| formula | space group | case | theory | remark | result | lab value |
|---|---|---|---|---|---|---|
| β-Si<sub>3</sub>N<sub>4</sub> | - | S<sub>N</sub> defect (site 1 of 2), 1 in 24 | r²SCAN+rVV10 | - | theoretical width of the largest electronic gap close to E<sub>F</sub> 3.013 eV; theoretical occupied-unoccupied gap 0.569 eV | undoped Si3N4 (amorphous): band gap 5.0 eV (298 K) |
| wurtzite AgBr | P6<sub>3</sub>mc | (11-20) slab, 17.4 Å film | PBE0+D3(BJ) | - | valence band maximum below the vacuum level 7.34 eV | AgBr (Fm-3m): ionisation energy 6 eV (photoemission threshold) |
| Zr3TaAl2C2 | P3m1 | N substituting for C (next to 6 Zr), 1 in 8 | MACE-MPA-0 (machine-learned potential) | - | substitution energy -1.63 eV | - |
| α-GeTe | R3m | (11-20) slab, 6.2 Å film | HSE06@PBE | - | E<sub>vac</sub> − E<sub>CBM</sub> 4.11 eV | GeTe (R3m): electron affinity 4.2 eV (2e+20 carriers per cm³, from Al-Al2O3-GeTe junction, tunnelling) |
| ZrTiSi<sub>4</sub> | F222 | (110) slab, 6.4 Å film | LDA | doubtful: it includes the strain energy of another functional's geometry | E<sub>surf</sub> 2.31 J m⁻² | - |
| In<sub>3</sub>Ga<sub>2</sub>As<sub>3</sub>Sb<sub>2</sub> | Cm | - | r2SCAN | - | unit-cell parameter a 7.494 Å; cell length b 4.327 Å; lattice constant c 17.90 Å | - |
| LaYNb2O8 | C2 | neutral Y-on-Nb antisite (site 1 of 2), 24-atom cell, from the pure elements | PBEsol | - | E<sub>f</sub> 3.65 eV | - |
| Mg6S3Te2Se | P31m | (10-10) surface, 6.4 Å film | HSE06@PBE | - | theoretical band gap 3.44 eV | - |
| WGeSi | Cmcm | - | PBE | - | lowest zone-center optical phonon frequency (negative if imaginary) 122.0 cm^-1 | - |
| TlSbO<sub>2</sub> | P4mm | under -2.25% of biaxial strain in the (001) plane (on the ordered crystal's own axes) | rev-vdW-DF2 | - | theoretical width of the largest electronic gap close to E<sub>F</sub> 1.148 eV; theoretical occupied-unoccupied gap 1.148 eV | - |
| Hf<sub>3</sub>C<sub>2</sub>N | I4/mmm | (001) slab, 6.9 Å film | AM05 | - | DOS near E<sub>F</sub> (about ±0.2 eV) 0.206 states/eV per atom | - |
| Hf<sub>2</sub>TaTiSi<sub>8</sub> | Pm | - | LDA | - | DOS near E<sub>F</sub> (about ±0.4 eV) 0.343 states/eV per atom | - |
| ScAu3 | P63/mmc | neutral Au-on-Sc antisite, 24-atom cell | AM05 | - | DOS near E<sub>F</sub> (about ±0.4 eV) 0.475 states/eV per atom | - |
| rhombohedral WS<sub>2</sub> | - | - | r²SCAN+D3(BJ)-ATM | - | theoretical band gap 1.20 eV | optical gap 2.07 eV (3R) |
| cubic diamond (C) | - | (110) slab, 5.1 Å film, hydrogen-capped | PBE | - | slab thickness between the outermost non-H nuclei 3.741 Å; minimum pair distance r<sub>min</sub> (H atoms omitted) 1.524 Å | - |
| SnSi<sub>3</sub> | Fmm2 | - | r2SCAN | - | cell volume per atom 24.7 Å³/atom | - |
| Hf<sub>3</sub>Zr<sub>2</sub> | C2/m | (001) slab, 7.2 Å film | LDA | doubtful: it includes the strain energy of another functional's geometry | E<sub>surf</sub> 2.05 J m⁻² | - |
| HfZrS2Te2 | Pm | neutral Zr-on-Hf antisite (site 2 of 2), 24-atom cell | LAK | - | DOS near E<sub>F</sub> (about ±0.4 eV) 0.152 states/eV per atom | - |
| RuIr | P-6m2 | (11-20) slab, 8.2 Å film | PBEsol | - | theoretical band gap 0.00 eV | - |
| zinc-blende AlP | F-43m | - | PBE+D3(BJ) | - | theoretical band gap 1.60 eV | band gap 2.45 eV (300 K, indirect) |
| Mg2Cd2CaZnO6 | Cm | - | r2SCAN | - | calculated density 4.669 g cm⁻³; average distance from each atom to its closest neighbor 2.023 Å; unit-cell parameter a 12.59 Å; cell length b 3.426 Å; lattice constant c 8.064 Å; interaxial angle β in the conventional cell 103.8 deg | - |
| ScAlN<sub>2</sub> | P4/mmm | neutral V<sub>Al</sub> defect, 64-atom cell, from the pure elements | LDA | doubtful: it includes the strain energy of another functional's geometry | E<sub>f</sub> 5.69 eV | - |
| K<sub>3</sub>NaTe<sub>2</sub>O<sub>8</sub> | P-3m1 | - | r²SCAN+rVV10 | - | theoretical band gap 3.25 eV | - |
| PtPd<sub>2</sub> | P-3m1 | - | PBE | doubtful | DOS near E<sub>F</sub> (about ±0.4 eV) 1.508 states/eV per atom | - |
| ScInAl<sub>2</sub>N<sub>4</sub> | R-3m | - | PET-MAD-S 1.6+D3(BJ) (machine-learned potential) | - | Hill shear modulus 158.2 GPa; polycrystalline Young's modulus (Hill) 386.7 GPa; elastic constant C<sub>11</sub> 462.3 GPa; elastic constant C<sub>12</sub> 135.0 GPa; elastic constant C<sub>13</sub> 92.91 GPa; elastic constant C<sub>33</sub> 519.2 GPa | - |
| Na<sub>4</sub>HF<sub>3</sub> | Pm-3m | - | PET-MAD-S 1.6 (machine-learned potential) | - | cell volume per atom 12.3 Å³/atom | - |
| Al4AsPSb2 | Cm | - | revPBE | - | hole effective mass (harmonic mean over directions) 0.222 m₀ | - |
| CuPt-ordered In<sub>2</sub>PAs | - | (11-20) slab, 8.4 Å film | LDA | - | valence band maximum below the vacuum level 5.21 eV | - |
| α-TeO<sub>2</sub> | - | (001) slab, 9.3 Å film | PBE+D3 | doubtful: it includes the strain energy of another functional's geometry | E<sub>surf</sub> 0.65 J m⁻² | - |
| Co<sub>3</sub>NiFe<sub>8</sub> | Pm-3m | neutral Ni<sub>Co</sub> defect, 24-atom cell | r2SCAN | - | DOS near E<sub>F</sub> (about ±0.4 eV) 0.590 states/eV per atom; spin polarisation near the Fermi level -54.84 %; net μ<sub>spin</sub> per cell 56.79 Bohr magnetons; maximum atom-resolved spin moment 2.996 Bohr magnetons | - |
| Li<sub>3</sub>Bi | P6<sub>3</sub>/mmc | neutral V<sub>Li</sub> defect (11-fold site), 24-atom cell, Li-rich | PBEsol | - | E<sub>f</sub> 1.44 eV | - |
| Hf<sub>4</sub>Zr<sub>2</sub>CN<sub>5</sub> | Cm | - | vdW-DF-C09 | doubtful: it includes the strain energy of another functional's geometry | mixing enthalpy with respect to C2/m Hf<sub>2</sub>ZrN<sub>3</sub> and C2/m Hf<sub>2</sub>ZrC<sub>3</sub> -26.98 meV atom⁻¹ | - |